According to DFT-HSE06, Ta8CuN9 (R3m) (middle pair) has a DOS within ~0.4 eV of EF of 0.190 states/eV per atom.

According to vdW-DF2, Mg(Ag) (next to 12 Ag) in Ag3Cu4 (R-3m) (8.33% Mg doping) has a DOS within ~0.4 eV of EF of 0.278 states/eV per atom.

At the DFT-r2SCAN level, a neutral Ru vacancy (next to 6 Ru, 6 Ti and 2 Zn) in Ti5Ru6Zn (Immm) (24-atom cell) shows a DOS within ~0.4 eV of EF of 0.475 states/eV per atom.

At the MGGAC level, Hf2ZrC2N (P3m1) shows a DOS within ~0.4 eV of EF of 0.159 states/eV per atom.

According to DFT-PBEsol, neutral V(N) (site 1 of 3) in Zr7C2N5 (C2/m) (42-site supercell) has a DOS within ~0.4 eV of EF of 0.273 states/eV per atom.

According to MGGAC, Sc2MnPd9 (P4/mmm) has a DOS within ~0.4 eV of EF of 0.688 states/eV per atom, a DOS spin polarization near EF of -4.67 % and a largest local magnetic moment (spin contribution) of 4.238 μB.

According to DFT-PBEsol, neutral Pd(Cr) in CrPdAu2 (P4/mmm) (32-site supercell) has a DOS within ~0.4 eV of EF of 0.718 states/eV per atom, a DOS spin polarization near EF of 70.65 %, a net μ_spin per cell of 27.73 μB and a largest local magnetic moment (spin contribution) of 3.578 μB.

At the TM level, a neutral Pt-on-Te antisite in Ti6PtTe2 (P-62m) (27-atom cell) shows a DOS within ~0.4 eV of EF of 0.958 states/eV per atom.

At the revTPSS level, Ti (Im-3m) shows a DOS within ~0.4 eV of EF of 2.278 states/eV per atom.

According to DFT-PBEsol, Sn(Si) (8-fold site) in CaNi4Si6 (I-42m) (sublattice concentration 1/18) has a DOS within ~0.4 eV of EF of 0.371 states/eV per atom.

According to optB88-vdW, neutral V(Al) (site 1 of 3) in CoPtNi3Al3 (Pm) (24-site supercell) has a DOS within ~0.4 eV of EF of 0.720 states/eV per atom.

According to OFR2, Mn(Mo) in MoPt3 (P4/mmm) (sublattice concentration 1/9) has a DOS within ~0.4 eV of EF of 0.811 states/eV per atom, a DOS spin polarization near EF of 2.51 %, a net μ_spin per cell of 3.637 μB and a largest local magnetic moment (spin contribution) of 3.612 μB.

According to vdW-DF-cx, Ti4TaW13 (Cm) (far pair) has a DOS within ~0.4 eV of EF of 0.781 states/eV per atom.

According to BEEF-vdW, ScNi5Ga7 (Imm2) (remark: doubtful: the average over energy may be far from the value at the Fermi level itself, and can even change the other way) has a DOS within ~0.4 eV of EF of 0.513 states/eV per atom.

At the rVV10 level, Cl(Se) (site 3 of 4) in Ti2WMoSe8 (Imm2) (sublattice concentration 1/16) shows a DOS within ~0.4 eV of EF of 0.396 states/eV per atom.

According to DFT-PBEsol, Cu2Ag3 (C2/m) (remark: doubtful: the k-mesh, or the interpolation on it, may be too coarse) has a DOS within ~0.4 eV of EF of 0.278 states/eV per atom.

According to DFT-r2SCAN, Ti3InN (Cmmm) has a DOS within ~0.4 eV of EF of 0.633 states/eV per atom.

According to DFT-PBEsol, Si(C) in TiMnGaC (P-6m2) (sublattice concentration 1/8) has a DOS within ~0.4 eV of EF of 0.631 states/eV per atom, a DOS spin polarization near EF of -5.26 %, a net μ_spin per cell of 4.715 μB and a largest local magnetic moment (spin contribution) of 1.306 μB.

According to DFT-HSE06, Mg11ZnSc (C2/m) has a DOS within ~0.4 eV of EF of 0.351 states/eV per atom.

At the DFT-r2SCAN level, neutral Si(Nb) in NbNiSi2 (P4/nmm) (32-site supercell) shows a DOS within ~0.4 eV of EF of 0.473 states/eV per atom, a DOS spin polarization near EF of -18.36 % and a largest local magnetic moment (spin contribution) of 0.408 μB.

According to DFT-PBEsol, Pt(Au) in NbAu2 (P6/mmm) (5.56% Pt doping) has a DOS within ~0.4 eV of EF of 0.329 states/eV per atom.

According to DFT-PBEsol, neutral V(Ir) in LaIr2GeSi (I4mm) (25-site supercell) has a DOS within ~0.4 eV of EF of 0.435 states/eV per atom.

At the DFT-r2SCAN level, neutral V(N) (site 1 of 2) in Al3NAsSb (Cm) (36-site supercell) shows a DOS within ~0.4 eV of EF of 0.162 states/eV per atom.

At the r2SCAN+D3(BJ) level, a neutral Se interstitial in ZrReSe4 (P-1) (36-atom cell) shows a DOS within ~0.4 eV of EF of 0.377 states/eV per atom.

At the DFT-HSE06 level, neutral V(Pt) in MgTiPtPd (F-43m) (32-site supercell) shows a DOS within ~0.4 eV of EF of 0.517 states/eV per atom.

According to rev-vdW-DF2, substitutional vanadium on the niobium site in NbReS4 (P-1) (sublattice concentration 1/6) (remark: doubtful: the cells may differ in a second way, such as a distortion that only some of them made, so their differences needn't come from the stated change) has a DOS within ~0.4 eV of EF of 0.351 states/eV per atom.

At the WC level, Pd5Au2Cu (Pbam) shows a DOS within ~0.4 eV of EF of 1.128 states/eV per atom.

According to DFT-PBEsol, Au32Al15Ge (I4/mmm) has a DOS within ~0.4 eV of EF of 0.248 states/eV per atom.

At the r2SCAN+D3(BJ)-ATM level, Hg(Al) in Nb4AlC2P (P-6m2) (sublattice concentration 1/4) shows a DOS within ~0.4 eV of EF of 0.373 states/eV per atom.

According to TM, La substituting for Sr in SrHgSn (Cmc21) (1 in 8) has a DOS within ~0.4 eV of EF of 0.308 states/eV per atom.

According to MS-PBEl, Lu substituting for W in D019 WIr3 (P63/mmc) (1 in 6) has a DOS within ~0.4 eV of EF of 0.450 states/eV per atom.

At the DFT-r2SCAN level, a neutral Te vacancy (2-fold site) in As2Te5 (C2/m) (35-atom cell) shows a DOS within ~0.4 eV of EF of 0.245 states/eV per atom.